Within DFT-r2SCAN, CrAg3Te4 in Ima2 is found to have an average volume per atom of 28.1 A^3/atom.
Within DFT (LDA), Ag2Co4MoTi in P-4m2, tetragonal (remark: doubtful: it includes the strain energy of another functional's geometry) is found to have a formation energy from the elements of 0.15 eV per atom.
Within DFT-r2SCAN, PdZr2Si2 in Immm, orthorhombic (+3% uniaxial deformation along [010]) is found to have a longest Pd–neighbour distance in the first coordination sphere of 2.460 Å and an average strain perpendicular to the loading direction of -0.793 %.
In3Zn2Ag4Au3 in P3m1, trigonal was studied in DFT-HSE06, where its computed band gap equals 0.00 eV.
Within B1WC, BeMn3Te4 in P-4m2 (+2.25% uniaxial strain along [110]) is found to have a computed band gap of 2.45 eV.
ZnCuPdSr in R3m, rhombohedral was studied in DFT-PBEsol, where its average volume per atom equals 20.8 A^3/atom.
AlAg2NaF6 in Fm-3m, cubic was studied in PET-MAD-S 1.6 (machine-learned potential), where its formation energy from the elements equals -2.65 eV per atom.
SeO2 in Pmc2_1, orthorhombic ((100) biaxial strain, ε = -1.5%) was studied in rev-vdW-DF2 (remark: doubtful: it relaxed to a cell whose proportions differ from the given one's by over 8%), where its strong-absorption onset (α = 10 μm⁻¹) equals 3.790 eV, its R(589 nm) equals 17.04 %, its refractive index n (λ = 589 nm) equals 2.406, its optical extinction coefficient at a wavelength of 589 nm equals 0.000, its refractive index n (λ = 193 nm) equals 1.820 and its optical extinction coefficient at a wavelength of 193 nm equals 1.596. Experimentally, unstrained SeO2 (P42/mbc) has a refractive index of 1.76 (at 589 nm).
Ba2YAuO6 in P4/mmm (P4/mmm order with 67% unlike pairs) was studied in DFT-r2SCAN, where its D_calc equals 7.217 g cm⁻³ and its average nearest-neighbor distance ⟨dNN⟩ equals 2.228 Å.
ordered Sn0.8Ge0.2Te in I4, tetragonal ((001) biaxial strain, ε = +3%) was studied in DFT-r2SCAN, where its cell parameter a equals 10.26 Å, its cell length c equals 6.373 Å, its D_calc equals 5.869 g cm⁻³, its average nearest-neighbor distance ⟨dNN⟩ equals 2.946 Å, its shortest Te nearest-neighbour distance equals 2.756 Å and its longest Te–neighbour distance in the first coordination sphere equals 3.617 Å.
Within PET-OMat-S (machine-learned potential), Zn5MgSe6 in P-62m, hexagonal is found to have a lowest zone-center optical phonon frequency (negative if imaginary) of -138.3 cm^-1.
FeAs in I4_1md, tetragonal was studied in WC (remark: doubtful: it includes the strain energy of another functional's geometry), where its formation energy from the elements equals 0.07 eV per atom. Measurements on FeAs (westerveldite, Pnma) find a formation enthalpy of -43.51 kJ/mol (298.15 K).
Within PBEsol+DMFT, Fe4Pt2Au3 in Imm2 is found to have a computed band gap of 0.00 eV.
ordered In0.75Ga0.25N in P3m1, trigonal was studied in DFT-r2SCAN, where its average volume per atom equals 14.6 A^3/atom.
Within DFT-PBEsol, MoTaN in P4/nmm, tetragonal is found to have a formation energy from the elements of -0.91 eV per atom.
NiMnSrGe2 in F222, orthorhombic (ordered variant in I-4m2) was studied in SOGGA, where its magnetic moment equals 0.61 μ_B/atom.